Ag2CdGeSeTe3(010) surface [Cm], d_slab = 13.3 Å
functional: HSEsol
calculated direct band gap: 1.057 eV